First-principles data

r2SCAN+U predicts that chromium niobium oxide (Cr2NbO6) (#60) has a volume of 10.2 Å³/atom.
r2SCAN+rVV10 predicts that Zr3O5Se (#59) has a shear modulus of 68 GPa and a Young's modulus of 167 GPa.
r2SCAN+U+rVV10 gives Bi3Fe2SbO10 (#58) a largest atomic moment of 4.00 μB, a magnetisation of 0.00 T and a lead of parallel spins over the best other order of -15.1 meV per magnetic atom.
r2SCAN gives the Ti-Mo-Ga compound TiMo4Ga2 (#13) a net magnetic moment of 0.00 μB/atom.
r2SCAN+rVV10 gives ScGa2CrSe6 (P21/c) a density of 4.80 g/cm³, an energy above competing phases of 13 meV/atom and a cohesive energy of 4.07 eV/atom.
r2SCAN predicts that a (201) slab of calcium palladium silicide (CaPd4Si2) (#136) has a work function of 4.04 eV.
r2SCAN+rVV10 predicts that palladium scandium sulfide (Pd3Sc2S6) (#217) has a volume of 23.2 Å³/atom.
r2SCAN gives Th5Fe4OsC5H5 (#84) a largest atomic moment of 2.16 μB, a magnetisation of 0.00 T, a size of the spin polarisation at Fermi level of 0.00 % and a lead of parallel spins over the best other order of -201 meV per magnetic atom.
r2SCAN gives potassium sodium boride (K2Na3B3) (#47) a calculated band gap of 0.00 eV.
r2SCAN+rVV10 gives zinc hafnium sulfide (ZnHfS3) (#62) (no spin) a formation energy of -1.32 eV/atom.
r2SCAN gives SrCaZnGeS5 (Pbca) a net magnetic moment of 0.00 μB/atom.
r2SCAN predicts that Sr3Fe2Sc2As2O5 (#139) has a density of 5.10 g/cm³ and a cohesive energy of 5.55 eV/atom.